First-principles data

With B2GP-PLYP-D3(BJ)//ωB97X-D3(BJ), we obtain for the SnCl(CO) + Cl channel of gas-phase SnCl2(CO) dissociation (remark: not checked against measurements) a bond cleavage energy at 0 K of 3.88 eV. With ωB97M-V//ωB97X-D3(BJ), we obtain for the gas-phase dissociation GeCl3(NHtBu) → GeCl3 + NHtBu (remark: not checked against measurements) a bond cleavage energy at 0 K of 3.38 eV. With RPBE//r²SCAN+rVV10, we obtain for the reaction N-H* + Ta(NtBu)(NEt2)3 → N-Ta(NtBu)(NEt2)2* + HNEt2 (first ligand exchange) on β-phase Si3N4(0001) with surface group densities of 6.0 nm⁻² (NH2) and 6.0 nm⁻² (NH) (A = 1.50 nm² per surface cell) (remark: r2SCAN+rVV10 missed its lab check on barriers) a barrier height referenced to the adsorbed state of 2.58 eV, a TS energy vs. separated reactants of 3.39 eV and a ΔE‡_rev (adsorbed products) of 0.38 eV. With binary-encounter-Bethe (BEB) theory on Hartree-Fock orbitals with an ωB97M-V threshold, we obtain for gaseous TaO2Br (name: bromodioxotantalum) (remark: not checked against measurements; Hartree-Fock's electronic state may differ from DFT's) a total electron impact ionisation cross-section at 12 eV of 0.153 Å², a total electron impact ionisation cross-section at 15 eV of 1.20 Å², a total electron impact ionisation cross-section at 20 eV of 3.67 Å², a total electron impact ionisation cross-section at 30 eV of 6.86 Å², a total electron impact ionisation cross-section at 50 eV of 9.51 Å² and a total electron impact ionisation cross-section at 70 eV of 10.2 Å². Calculations on C2H6* → 2 CH3* on Rh(111) with harmonic transition-state theory on RPBE//rev-vdW-DF2 yield a lg(k_rev/s⁻¹) at 300 °C, site-normalised, unit coverages of -0.3 and a log10 of the probability of reaction per surface impingement from the gas at 300 °C of -24.1. With rev-vdW-DF2//r²SCAN+rVV10, we obtain for the reaction BuPO3H2 → O2P(OH)Bu* + H* (by O-H scission; BuPO3H2 = butylphosphonic acid) on hydroxylated m-ZrO2(-111) with 4.5 bridging OH/nm² (A = 1.33 nm² per cell) (remark: r2SCAN+rVV10 missed its lab check on barriers; a lower path may exist; includes a rearrangement of the surface) a surface reaction barrier starting from the adsorbed state of 0.01 eV. Calculations on the Ru(0001)/B/Ru(0001) sandwich (hcp Ru, 7 B atoms per nm²) (listed in order from bottom to top, close-packed rows aligned in plane) with PBEsol (remark: the same calculation in r2SCAN missed its lab check; an idealized interface) yield a W_sep at the weakest cut of 5.54 J/m2. With rev-vdW-DF2, we obtain for Rh(CH2CHCH2)* dissociation to Rh(CH2CHCH)* + H* on Si-terminated RhSi(011), a MnP-type structure indexed with b < a < c (remark: this method puts whole depositions too far uphill) a surface reaction energy ΔE, each adsorbate in its own cell of 0.61 eV. Calculations on a P interstitial defect (P(i)) in triclinic ordered Hf0.5Zr0.5O2 [P-1] (ordered compound, μi set to the pure elements) with rev-vdW-DF2 with HSE06 band edges (remark: a lower state may be missing; not checked against measurements) yield a formation energy (EF = Eg/2) of 2.32 eV and a thermodynamically stable charge state at EF = E_VBM + Eg/2 of 3 e. With harmonic transition-state theory on RPBE//rev-vdW-DF2, we obtain for the reaction cyclo[CH2CHCHCHCHCH]* → C6H6* + H* on Al-terminated γ-TiAl(110) a log10 of the forward rate constant in s⁻¹ at 200 °C of 6.7, a log10 of the forward rate constant in s⁻¹ at 300 °C of 7.9, a log10 of the forward rate constant in s⁻¹ at 400 °C of 8.7 and a lg(k_rev/s⁻¹) at 300 °C, site-normalised, unit coverages of -2.5. Calculations on an In atom (bonded to 6 O; 3.73 Å from the defect) at an O vacancy holding one H (charge +1; as H on metal; the missing O was bonded to 4 In; nearest metals In at 2.1 Å, In at 2.2 Å, In at 2.3 Å, In at 2.6 Å and In at 3.5 Å) in amorphous In-Ga-Zn-O (In:Ga:Zn = 10:1:1) with HSE06 on r²SCAN geometries (remark: such values missed their lab check, which had only other elements; a learned potential made the glass) yield a C_Q (e²qQ/h) of ¹¹⁵In of 163 MHz. Calculations on β-Ga2O3 (C2/m) with Zr on 8.33% of the Ga sites (3.2×10²¹ cm⁻³) (periodic array of neutral dopants, site beside 6 O, at the undoped r2SCAN lattice, no spin-orbit coupling) with LAK on r²SCAN geometries (remark: not checked against measurements) yield a mean energy of the lowest Zr d level in the conduction band (above the valence band edge) of 5.33 eV, a bottom of the lowest Zr d level in the conduction band (above the valence band edge) of 5.15 eV, a top of the lowest Zr d level in the conduction band (above the valence band edge) of 5.41 eV, a filling of the lowest Zr d level in the conduction band of 7 % and a share on Zr of the lowest Zr d level in the conduction band of 67 %. Calculations on an O atom (bonded to 1 In and 3 Zn; 3.95 Å from the defect) at interstitial H (charge +1; as a hydroxyl; nearest metals Zn at 2.4 Å, Zn at 2.5 Å, Zn at 2.5 Å, Zn at 2.5 Å and In at 2.6 Å) in a-In-Zn-O (cation ratio In:Zn = 1:3) with LAK on r²SCAN geometries (remark: such values missed their lab check; a learned potential made the glass) yield a C_Q(¹⁷O) of 1.70 MHz. With r2SCAN, we obtain for polar orthorhombic (Pca21) ZrO2 with Mg on 3.12% of the cation sites and compensating vacancies on 1.56% of the O sites ((001) film at +3% biaxial strain, one quasi-random Zr31MgO63 cell, uniform polarization reversal with oxygen crossing the cation planes, through Pbcm) (remark: not checked against measurements) an energy barrier to polarisation reversal, ΔEb of 164.2 meV per formula unit, a ΔE between final and initial polarization states, E_final − E_initial, with dopants kept on their original sites of 0.1 meV per formula unit and a Ps along c (ΔP/2) of 76.1 μC/cm². Calculations on a Zn atom (bonded to 4 O; 3.16 Å from the defect) at an O vacancy holding one H (charge -1; as H on metal; the missing O was bonded to 2 In and 1 Ga; nearest metals In at 1.9 Å, Ga at 1.9 Å, In at 2.1 Å, Zn at 3.9 Å and Zn at 3.9 Å) in low-density amorphous InGaZnO4 (5.53 g/cm³) with r2SCAN (remark: not checked against measurements; a learned potential made the glass; metals trap two of the electrons, and in HSE06 such forms are almost never as stable as charge +1; without the cell's charged background, about 0.2 eV higher per unit of positive charge; with the core hole its sign may differ) yield an initial-state Zn 1s core-level shift (CLS) from the mean Zn binding energy in the defect-free film of -0.46 eV and a ΔEB(Zn 1s, initial state) with respect to the same site in the defect-free cell of -0.14 eV. Calculations on the thermal ALD process for NiSi with Ni(CH2CHCH2)2 as the first precursor and SiH4 as the second reactant on Ni- and Si-co-terminated NiSi(111) (doses: 10 Pa for 2 s then 100 Pa for 10 s, with 5 s purges) with a mean-field microkinetic model on r²SCAN+rVV10//rev-vdW-DF2 (worse than guessing on published processes) (remark: this model missed its lab check; growth from the precursor alone may be false; the model has no sink for the precursor's carbon, so any that stays limits growth; self-limited growth, off the film's composition, with solid C favoured) yield a net areal density of Ni atoms added per cycle at 300 °C of 2.8 atoms/nm² and a net areal density of Si atoms added per cycle at 300 °C of 5.7 atoms/nm². Calculations on Y,Ga-codoped polar orthorhombic (Pca2_1) ZrO2 with Y on 3.12% and Ga on 3.12% of the cation sites and compensating vacancies on 1.56% of the O sites (fully relaxed, one Zr30YGaO63 special quasirandom structure (SQS), single-domain, x_1 along the long axis and x_3 along P, with P referenced to fluorite) with r²SCAN+rVV10 (remark: not checked against measurements) yield a d33 of -2.1 pm/V, a d31 of -1.1 pm/V, a d32 of -3.3 pm/V, a d15 of -1.5 pm/V, a d24 of 11.1 pm/V and a d33,f (clamped film, along c) of -3.53 pm/V. Calculations on the gas-phase dissociation WCpH⁻ → WCp + H⁻ with ωB97M-V//ωB97X-D3(BJ) (remark: not checked against measurements; a ground state's spin is unsure; a structure keeps a stray imaginary mode) yield a ΔE of dissociation at 0 K of 3.64 eV. Calculations on an O atom (bonded to 1 In and 3 Zn; 3.21 Å from the defect) at an O vacancy holding two H (charge 0; as two H on metals; the missing O was bonded to 1 In, 1 Ga and 2 Zn; nearest metals Zn at 2.0 Å, Zn at 2.0 Å, Ga at 2.5 Å, In at 2.8 Å and Zn at 3.1 Å) in amorphous In-Ga-Zn-O (In:Ga:Zn = 2:1:2) with r2SCAN (remark: such values missed their lab check; a learned potential made the glass; includes a lasting rearrangement of the glass) yield a C_Q(¹⁷O) of -2.37 MHz and an asymmetry parameter of the nuclear quadrupole interaction of 0.44. Calculations on the bond scission of adsorbed CH2OH that gives CHOH* and H* on molybdenum (111) with rev-vdW-DF2 (remark: this method missed its lab check) yield an energy barrier for the surface reaction from the adsorbed initial state of 0.64 eV. With DD-PBE0 on HSE06 geometries, we obtain for a Ga vacancy (V(Ga)) in beta-gallium oxide (charge -1, spin 1, on the Ga site with 4 O at a mean 1.84 Å, about C2h symmetry, nucleus: O with 4 Ga at 1.88 to 2.10 Å, 2.74 Å from the atom with the most spin, mean of 4 alike) an isotropic ¹⁷O HFCC of -2.29 MHz, an axial component of the ¹⁷O hyperfine tensor, (A∥ − A_iso)/2 of -2.32 MHz, a ¹⁷O NQCC of -2.27 MHz and a ∫(ρ↑ − ρ↓) dV over the atom's Voronoi cell of 0.024 electrons. With LDA, we obtain for a cell of 16 MgO formula units in the NaCl structure with 2 Be substituting for Mg (one quasi-random cell, (001) film clamped to the lattice of TiN, space group P1, pseudocubic axes a ≤ b) (remark: the same calculation in r2SCAN+rVV10 missed its lab check; r2SCAN+rVV10 missed a lab check of how strain shifts anatase's soft mode) a frequency of the soft mode polarized along a of 446 cm⁻¹, a polar soft-mode frequency ωSM along b of 394 cm⁻¹, a soft-mode wavenumber along c of 467 cm⁻¹, a ratio of the soft-mode dielectric strength to the ionic permittivity along a of 0.14, a relative weight of the soft mode in the phonon part of the permittivity (E ∥ b) of 0.20 and a fraction of the c-axis ionic permittivity due to the soft mode of 0.16. With r²SCAN+rVV10, we obtain for one Cl2 molecule in methylated silica glass (SiCOH) with three Si atoms for every two methyl groups (simulation cell Si27C18O45H54) (guest at the saddle point, in the migration bottleneck of one glass model, centred 1.74 Å from the nearest atom before gas insertion, tightest contact Cl to H 2.47 Å) (remark: the glass is a bond-switching model; for the intact gas, which may also react with the glass; what the saddle joins is unconfirmed; a lower path may be missing; the top is approximate, as no saddle converged) an overall charge on the molecule by Bader partitioning of -0.01 e, a molecular bond length of 1.973 Å, a Δr_max of the host atoms of 1.97 Å and a strain energy stored in the glass of 0.56 eV. With spin-polarized r²SCAN+rVV10 on geometries relaxed without spin, we obtain for tetragonal-phase (P4mm) BaTiO3(001) with RuO2-terminated SrRuO3(001) top and bottom contacts shorted together (17 cation planes thick, ending in BaO, cubic perovskite SrRuO3 strained to fit the film, abrupt single-domain model, with La in place of all the outermost cations at its top interface, polarized away from the top interface, reached by spontaneous reversal from the opposite polarity) (remark: the same calculation in HSE06 missed its lab check; sensitive to spin; a band edge is near the Fermi level in r2SCAN+rVV10, so carriers may spill into the film) an n-type SBH (polarization away from the interface) of 0.14 eV, an electron SBH at the interface on the head side of the polarization vector of 0.09 eV, a depth of the valence-band maximum below the electrode Fermi level (P away from the interface) of 2.08 eV and a Schottky barrier for holes ΦBp (P toward the contact) of 2.13 eV. With B2GP-PLYP-D3(BJ)//ωB97X-D3(BJ), we obtain for the gas-phase dissociative electron attachment e⁻ + RhCl2 → RhCl + Cl⁻ (remark: not checked against measurements) a thermodynamic threshold energy at 0 K of -0.52 eV. With PBEsol ΔSCF on r²SCAN+rVV10 geometries, we obtain for a Cl atom (in Cl3Hf; bonded to Hf, and to Hf of the surface; accepting an H bond from N) of the adsorbed product of the step N-H* + HfCl4 → N-HfCl3* + HCl on aminated m-HfO2(001) surface with bridging NH2 and bridging OH coverages of 3.8 and 3.8 nm⁻², respectively (adsorbed at a surface density of 0.95 × 10¹⁴ per cm²) (remark: not checked against measurements; the surface is metastable, as it has a lower form; the product may have lower forms) a ΔBE(Cl 2p3/2) vs. Cl bonded to Hf in HfCl4(g) of -3.00 eV. Calculations on a Zn atom (bonded to 4 O; 3.58 Å from the defect) at an O vacancy (charge +2; the missing O was bonded to 1 In and 2 Zn; nearest metals Zn at 2.2 Å, In at 2.6 Å, Zn at 2.9 Å, Zn at 3.2 Å and In at 3.2 Å) in amorphous In-Ga-Zn-O (In:Ga:Zn = 3:1:2) with r2SCAN (remark: not checked against measurements; a learned potential made the glass; without the cell's charged background, about 0.2 eV higher per unit of positive charge; with the core hole its sign may differ) yield an initial-state Zn 1s core-level shift (CLS) from the mean Zn binding energy in the defect-free film of 0.04 eV and a ΔEB(Zn 1s, initial state) with respect to the same site in the defect-free cell of -0.03 eV. With RPBE, we obtain for interfacial S in the Ir(111)/Ti-TiN(111) coincidence interface (Ti-terminated TiN) (1 solute per 1.02 nm², 16:13 surface unit cell match, twist angle 13.9°, TiN strain 0.8% and 0.8%) (remark: the same calculation in r2SCAN missed its lab check; an idealized interface, with no sites tried inside the TiN; the conductor would break within itself first) a Rice-Wang change in work of separation per solute atom, solute on the TiN fracture surface (negative if embrittling) of -5.01 eV. Calculations on a C interstitial defect (C(i)) in diamond cubic silicon [Fd-3m] (charge -1, spin 1/2, about Cs symmetry, nucleus: Si with 1 C at 1.80 Å and 3 Si at 2.33 to 2.44 Å, 3.02 Å from the atom with the most spin) with r²SCAN on HSE06 geometries yield a ∫(ρ↑ − ρ↓) dV over the atom's Voronoi cell of 0.017 electrons. Calculations on the gas-phase reaction Al(CH3)3 + SiH(NH2)3 → AlH(CH3)2 + Si(CH3)(NH2)3 (second reactant: a molecular model of a hydride on nitride; surface modeled: silicon nitride) with r²SCAN-D4//ωB97X-D3(BJ) (remark: not checked against measurements; another of the model's groups binds in the highest saddle, which may lie too low) yield a Δ‡H at 298 K (singlet PES, referenced to separated reactants) of 29.9 kJ/mol. With r²SCAN + Boltzmann transport with a constant mean free path, we obtain for monoclinic SrIn4 [C2/m] (r2SCAN-relaxed structure, b < c < a) (remark: this method missed its lab check; the mean Hall coefficient's sign depends on the scattering that is assumed; the bands' parts of the mean Hall coefficient nearly cancel, so unequal scattering could change even its sign; so anisotropic that a polycrystal's value can lie far from the mean) an ordinary Hall effect (OHE) coefficient averaged over orientations at 295 K (weak field, negative for electrons) of -1.12 ×10⁻¹⁰ m³/C. Calculations on Sn on Ga's site with added F near the interface of amorphous SiO2 on amorphous InGaZnO4 (model 2) (2.5 Å from interface 1 on the amorphous InGaZnO4 side) with HSE06 (remark: one site in one model; one charge is only metastable; the glass itself may hold the carrier; includes a wider rearrangement of the stack; its depth differs with its charge; this method missed its lab check) yield a +2/+1 CTL referenced to the VBM of amorphous InGaZnO4 of 2.94 eV.